Computed values

We ran DFT (PBE) on orthorhombic HfTiSi₂ [Pmn2₁] (biaxially strained by -1.5% in the (001) plane) and found that its density of states within about 0.2 eV of the Fermi level is 0.286 states/eV per atom, its energy relative to the unstrained cell is 7.587 meV/atom and its mean in-plane stress, positive in tension is -5.029 GPa.
When CuAu-I-type Ga₂SbAs (biaxially strained by +0.75% in the (100) plane) is calculated with PW91 (remark: without LO-TO splitting), the top optical phonon is 232 cm⁻¹.
When K3Ag3P2 [Pmmm] is calculated with SevenNet-0 (machine-learned potential) (remark: without LO-TO splitting), the top optical phonon is 415 cm⁻¹.
When Ag2LiScCl6 [Fm-3m] (at 6 GPa) is calculated with DFT (PBE), the hole mass (harmonic mean over directions) is 1.214 m_e.
We ran SevenNet-0 (machine-learned potential) on hexagonal HfWN₂ [P6̄m2] (biaxially strained by +2.4% in the (0001) plane) and found that its energy relative to the unstrained cell is 11.96 meV/atom and its mean in-plane stress, positive in tension is 6.446 GPa.
Experiment gives CdIn2O4 (spinel, Fd-3m) a density of 6.92 g/cm³ (powder). When orthorhombic CdIn₂O₄ [Imma] is calculated with DFT (PBEsol), the lattice constant a is 6.376 Å, the lattice constant b is 6.576 Å, the lattice constant c is 9.236 Å, the density is 6.964 g/cm³, the mean distance to the nearest neighbour is 2.121 Å and the shortest distance from Cd to its first shell of neighbours is 2.273 Å.
We ran CHGNet 0.3.0 (machine-learned potential) on Cr3Si-type Nb₃Al (biaxially strained by -2% in the (001) plane) and found that its energy relative to the unstrained cell is 13.58 meV/atom and its mean in-plane stress, positive in tension is -6.256 GPa.
When Gd2GaAlO6 [R-3] is calculated with DFT (PBE) (remark: without LO-TO splitting), the top optical phonon is 702 cm⁻¹.
We ran DFT (r2SCAN) on HfTi2N3 [P-3m1] and found that its density of states within about 0.2 eV of the Fermi level is 0.349 states/eV per atom.
We ran DFT (PBE) on orthorhombic RbFe₂In₉ [Cmmm] and found that its volume is 25 Å³ per atom.
When tetragonal TaWMo₂Si₈ [I4̄m2] (biaxially strained by +1% in the (001) plane) is calculated with DFT (PBE), the strain normal to the (001) plane is -0.378 %.
We ran DFT (LDA) on monoclinic HfZrTa₃NbC₆ [Cm] and found that its density of states within about 0.4 eV of the Fermi level is 0.305 states/eV per atom.
When hexagonal LaVGe₃ [P6₃/mmc] is calculated with DFT (PBE), the volume is 20 Å³ per atom.
When orthorhombic CaPb₂Zr₃O₉ [Amm2] (+1% strain applied along the [010] axis) is calculated with MACE-MPA-0 (machine-learned potential), the energy relative to the unstrained cell is 0.785 meV/atom and the uniaxial stress, positive in tension is 1.668 GPa.
When monoclinic SrHfNi₄Si₄ [C2/m] (biaxially strained by +1.5% in the (010) plane) is calculated with DFT (PBEsol), the lattice constant a is 10.41 Å, the lattice constant b is 3.840 Å, the lattice constant c is 7.936 Å, the density is 6.929 g/cm³, the mean distance to the nearest neighbour is 2.396 Å and the shortest distance from Hf to its first shell of neighbours is 2.932 Å.
We ran DFT (PBEsol) on orthorhombic CaFe₂OS₂ [Pmmn] and found that its volume is 16 Å³ per atom.